Computed values

* the gas-phase reaction HfCp(NMe2)3 + H2O → HfCp(NMe2)2(OH) + HNMe2: PBE0-D3(BJ) magnitude of the transition state's imaginary frequency 267 cm-1, O-H distance in the transition state (breaking bond) 1.077 Å, Hf-N distance in the transition state (breaking bond) 2.243 Å, N-H distance in the transition state (forming bond) 1.475 Å, Hf-O distance in the transition state (forming bond) 2.387 Å
* gas-phase reaction Ir(EtCp)(chd) + H2 → IrH(chd) + EtCpH, chd: 1,3-cyclohexadiene: PBE0-D3(BJ) magnitude of the transition state's imaginary frequency 620 cm-1, H-H distance in the transition state (breaking bond) 1.933 Å, Ir-C distance in the transition state (breaking bond) 2.408 Å, C-H distance in the transition state (forming bond) 1.714 Å, Ir-H distance in the transition state (forming bond) 1.583 Å
* gas-phase reaction GaMe2(OEt) → GaMe2(OH) + C2H4: PBE0-D3(BJ) magnitude of the transition state's imaginary frequency 1585 cm-1, C-H distance in the transition state (breaking bond) 1.552 Å, O-C distance in the transition state (breaking bond) 1.701 Å, O-H distance in the transition state (forming bond) 1.145 Å
* gas-phase reaction Al(EtCp) → AlH + cyclo[C(CHCH3)CHCHCHCH]: PBE0-D3(BJ) magnitude of the transition state's imaginary frequency 104 cm-1, C-H distance in the transition state (breaking bond) 2.688 Å, Al-C distance in the transition state (breaking bond) 2.15 Å, Al-H distance in the transition state (forming bond) 1.606 Å
* gas-phase reaction Cd(NEt2)2 → Cd(NHEt)(NEt2) + C2H4: PBE0-D3(BJ) magnitude of the transition state's imaginary frequency 1240 cm-1, C-H distance in the transition state (breaking bond) 1.649 Å, N-C distance in the transition state (breaking bond) 1.537 Å, N-H distance in the transition state (forming bond) 1.173 Å
* the gas-phase reaction SiH3OC(CF3)(CHC(CF3)(O)) → SiHOC(CF3)(CHC(CF3)(O)) + H2: ωB97M-V magnitude of the transition state's imaginary frequency 1364 cm-1, shortest Si-H distance in the transition state (breaking bond) 1.498 Å, longest Si-H distance in the transition state (breaking bond) 1.694 Å, H-H distance in the transition state (forming bond) 1.203 Å
* gas-phase reaction GeEt2 → GeHEt + C2H4: PBE0-D3(BJ) magnitude of the transition state's imaginary frequency 634 cm-1, C-H distance in the transition state (breaking bond) 1.789 Å, Ge-C distance in the transition state (breaking bond) 2.127 Å, Ge-H distance in the transition state (forming bond) 1.627 Å
* gas-phase reaction SbH2(OtBu) → SbH2(OH) + Me2C=CH2: PBE0-D3(BJ) magnitude of the transition state's imaginary frequency 1617 cm-1, C-H distance in the transition state (breaking bond) 1.322 Å, O-C distance in the transition state (breaking bond) 2.045 Å, O-H distance in the transition state (forming bond) 1.297 Å
* gas-phase reaction Zn(C2H5)I → ZnHI + C2H4: PBE0-D3(BJ) magnitude of the transition state's imaginary frequency 845 cm-1, C-H distance in the transition state (breaking bond) 1.68 Å, Zn-C distance in the transition state (breaking bond) 2.069 Å, Zn-H distance in the transition state (forming bond) 1.662 Å
* gas-phase reaction SnI4 + NH3 → SnI3(NH2) + HI: ωB97M-V magnitude of the transition state's imaginary frequency 496 cm-1, N-H distance in the transition state (breaking bond) 1.491 Å, Sn-I distance in the transition state (breaking bond) 4.227 Å, I-H distance in the transition state (forming bond) 1.767 Å, Sn-N distance in the transition state (forming bond) 2.059 Å
* gas-phase reaction Y(OiPr)3 + H2O → Y(OH)(OiPr)2 + iPrOH: PBE0-D3(BJ) magnitude of the transition state's imaginary frequency 833 cm-1, O-H distance in the transition state (breaking bond) 1.197 Å, Y-O distance in the transition state (breaking bond) 2.229 Å, O-H distance in the transition state (forming bond) 1.233 Å, Y-O distance in the transition state (forming bond) 2.276 Å
* gas-phase reaction HfCp2Cl2 + NH3 → HfCpCl2(NH2) + CpH: PBE0-D3(BJ) magnitude of the transition state's imaginary frequency 862 cm-1, N-H distance in the transition state (breaking bond) 1.511 Å, Hf-C distance in the transition state (breaking bond) 3.800 Å, C-H distance in the transition state (forming bond) 1.275 Å, Hf-N distance in the transition state (forming bond) 2.128 Å
* gas-phase reaction Ta(vinyl)F4 → TaHF4 + C2H2: PBE0-D3(BJ) magnitude of the transition state's imaginary frequency 387 cm-1, C-H distance in the transition state (breaking bond) 1.792 Å, Ta-C distance in the transition state (breaking bond) 2.444 Å, Ta-H distance in the transition state (forming bond) 1.786 Å
* gas-phase reaction GeH3(OEt) → GeH2 + EtOH: PBE0-D3(BJ) magnitude of the transition state's imaginary frequency 1473 cm-1, Ge-H distance in the transition state (breaking bond) 1.612 Å, Ge-O distance in the transition state (breaking bond) 1.996 Å, O-H distance in the transition state (forming bond) 1.381 Å
* gas-phase reaction SnEt4 + H2O → SnEt3(OH) + C2H6: PBE0-D3(BJ) magnitude of the transition state's imaginary frequency 1376 cm-1, O-H distance in the transition state (breaking bond) 1.222 Å, Sn-C distance in the transition state (breaking bond) 2.566 Å, C-H distance in the transition state (forming bond) 1.400 Å, Sn-O distance in the transition state (forming bond) 2.269 Å
* gas-phase reaction Sn(tBu)(NMe2)3 + NH3 → Sn(tBu)(NH2)(NMe2)2 + HNMe2: PBE0-D3(BJ) magnitude of the transition state's imaginary frequency 1139 cm-1, N-H distance in the transition state (breaking bond) 1.328 Å, Sn-N distance in the transition state (breaking bond) 2.228 Å, N-H distance in the transition state (forming bond) 1.248 Å, Sn-N distance in the transition state (forming bond) 2.335 Å